[r2SCAN+rVV10] Si(100)-(2×1) passivated with one Cl per dimer atom (two per dimer), etch step (*Si)2SiCl2 + Cl(g) → (*Si)SiCl3 + *Si• (Cl• breaking the Si-Si back bond; once the site has reacted with 1 Cl2), 1.18 nm² surface cell (remark: includes the strain of a crowded layer; the path was followed in a higher electronic state; without the halogen atom's spin-orbit coupling): ZPE(product) − ZPE(separated reactants) = 0.04 eV